Computed values

According to r²SCAN on HSE06 geometries, the F(O)-Mg(Ti) complex in anatase (titanium dioxide) (spin-1/2 center with charge 0 and roughly C_2v symmetry) (remark: this charge is never the stable one) has a total spin-up minus spin-down population of the F atoms of 0.00 electrons, a total spin-up minus spin-down population of the Mg atoms of 0.00 electrons, a total spin-up minus spin-down population of the O atoms of 1.06 electrons and a total spin-up minus spin-down population of the Ti atoms of -0.06 electrons. At the r²SCAN on HSE06 geometries level, the Zr(In)-F(i) complex in cubic indium oxide (charge state +1, total spin 1/2, In site with CN = 6 (avg. In–O 2.19 Å), point group ≈ C1) (remark: a lower, rearranged state exists) shows a total spin-up minus spin-down population of the F atoms of 0.08 electrons, a total spin-up minus spin-down population of the In atoms of -0.01 electrons, a total spin-up minus spin-down population of the O atoms of 0.95 electrons and a total spin-up minus spin-down population of the Zr atoms of -0.01 electrons.